First-principles data

## C6H7BrO3 [P2_12_12_1], V(H) defect, 4a site at x = 0.18, y = 0.22, z = 0.18, in equilibrium with the competing phases the host would decompose into
r2SCAN+rVV10 with HSE06 band edges results
remark: further charges may be stable
formation energy E_f of the defect with charge +1 for a Fermi level at the top of the valence band: 1.63 eV
formation energy E_f of the defect with charge 0 for a Fermi level at the top of the valence band: 1.93 eV
formation energy E_f of the defect with charge -1 for a Fermi level at the top of the valence band: 5.25 eV